Calculated properties

Calculations on a shorted capacitor of wurtzite AlN (0001) between Ti-ended TiN(111) electrodes (8 cation planes thick, rock-salt TiN strained to fit the film, abrupt single-domain model, with 1 N added for each outermost cation at its top interface) with PBEsol with a finer k-mesh on r²SCAN+rVV10 geometries (remark: not checked against measurements; an electrode reconstructed) yield an energy difference between polarization states (up minus down) of -4.38 J m⁻². Calculations on an O atom (bonded to 1 In and 2 Zn; to 1 In and 3 Zn without the defect; 3.00 Å from the defect) at an O vacancy holding two H (charge +2; as one H on metal and a hydroxyl; the missing O was bonded to 1 In and 3 Zn; nearest metals In at 1.9 Å, Zn at 2.2 Å, Zn at 2.2 Å, Zn at 2.3 Å and In at 3.3 Å) in amorphous In-Zn oxide (In:Zn = 1:3) with HSE06 on r²SCAN geometries (remark: such values missed their lab check; a learned potential made the glass) yield a ¹⁷O NMR quadrupolar coupling parameter C_Q of 4.54 MHz.